r²SCAN, with a core hole run on Ga2Si2O7 in C2/c, element: Si finished: mean Si 2p3/2 core-level binding energy from core-hole calculations = 99.60 eV, site-to-site spread in Si 2p3/2 binding energy (max − min) = 0.00 eV